Ir3 Pt3 Rh2 [C222]
functional: DFT-r2SCAN
atomic volume: 14.5 Å^3/atom

H6 Ir1 K2 Na1 (110) [Fm-3m], film 11.3 angstroms in thickness
functional: MVS
theoretical smallest direct gap: 3.181 eV

Cu1 O8 P2 Sr2 (001) [C2/m], film 6.3 angstroms in thickness
functional: PBEsol+SOC
remark: not the ground state
E_vac − E_VBM: 5.44 eV

Cu1 In2 P1 Se2 (100) [I-4m2], film 4.1 angstroms in thickness
functional: DFT (LDA)
theoretical smallest direct gap: 0.414 eV

Be2 S1 Se4 Zn3 (100) [I-4m2], film 7.6 angstroms in thickness
functional: DFT-r2SCAN
EA: 3.12 eV

Cd2 Mg1 S1 Te2 (010) [Cm], film 6.6 angstroms in thickness
functional: PBEsol+D3(BJ)
EA: 3.44 eV

Ge2 Mn1 Nb5 [P-4m2]
functional: DFT-PBEsol
enthalpy of formation: -0.31 eV/atom

Ca2Mg3Pd [R-3m], Zn substituting for Mg, 16.7% Zn
functional: DFT-r2SCAN
DOS near E_F (about ±0.4 eV): 0.574 states/eV per atom

Mo2Ge3 [C2/m]
functional: DFT-r2SCAN
enthalpy of formation: 0.12 eV/atom

Ag4 Cu4 S7 Se1 Ti2 [C2], dopants close together
functional: DFT-HSE06
theoretical width of the largest electronic gap close to E_F: 2.471 eV
theoretical energy separation between the highest filled and lowest empty states: 2.471 eV
defect–defect interaction energy (negative if attractive): -0.003 eV

Hf1 S6 Ta1 Zr1 [P312], neutral interstitial Hf, 27-atom supercell
functional: HSE06+D3(BJ)
DOS near E_F (about ±0.4 eV): 0.309 states/eV per atom

Hg1 Se2 Sn1 [R3m], atomically thin sheet, 3-layer slab
functional: rVV10
remark: doubtful
vacuum work function: 4.54 eV

Rh1 Zn15 [P312]
functional: DFT-HSE06
DOS near E_F (about ±0.4 eV): 0.197 states/eV per atom

cubic mercury telluride [F-43m], Cl on the Te site, 1 in every 16 substituted
functional: DFT-PBEsol
remark: doubtful
substitution energy E_sub: -0.15 eV

Al3 Sc2 Zn1 (10-10) [P63/mmc], film 13.8 angstroms in thickness
functional: r2SCAN+rVV10
DOS near E_F (about ±0.2 eV): 0.724 states/eV per atom

Nb3 Pd1 Ti4 [Pmmm], neutral Pd-site vacancy, 32-atom supercell
functional: DFT-r2SCAN
DOS near E_F (about ±0.4 eV): 1.428 states/eV per atom

C6 Hf2 Mo1 Ta5 [P1], neutral Mo antisite on the Hf site (site 2 of 2), 28-atom supercell
functional: DFT-r2SCAN
mean radial displacement of the defect's first coordination shell (positive outward): -0.038 Å
maximum atomic displacement in the host lattice: 0.047 Å

Au6 Mg1 Zr1 [C2/m]
functional: r2SCAN+SOC
DOS near E_F (about ±0.4 eV): 0.347 states/eV per atom

Al3PAs2 [C2], neutral P vacancy, 48-atom cell, from the pure elements
functional: DFT-PBEsol
defect formation enthalpy ΔH_f: 4.04 eV

Ge2 Sn1 Te3 [P3m1], neutral Ge-site vacancy (site 1 of 2), vs. pure elements, 24 atoms/cell
functional: DFT-HSE06
remark: doubtful: it includes the strain energy of another functional's geometry
defect formation enthalpy ΔH_f: 0.26 eV

Al6 As5 Se1 [C2/m]
functional: DFT-PBEsol
density: 4.680 g/cc
average nearest-neighbor distance ⟨d_NN⟩: 2.607 Å
unit-cell parameter a: 6.418 Å
b: 11.21 Å
cell parameter along the c axis: 6.435 Å
cell angle beta (conventional cell): 109.4 deg

Ag4 Pd1 Sn1 [C2]
functional: DFT-r2SCAN
incompressibility: 106 GPa

Ag7 Al5 Y1 [C2], neutral Al antisite on the Ag site (next to 5 Ag, 5 Al and 2 Y), 26-atom supercell
functional: DFT (LDA)
DOS near E_F (about ±0.4 eV): 0.287 states/eV per atom

Al2 Pd1 Pt8 (001) [C2/m], film 5.9 angstroms in thickness
functional: DFT-PBEsol
vacuum work function: 5.01 eV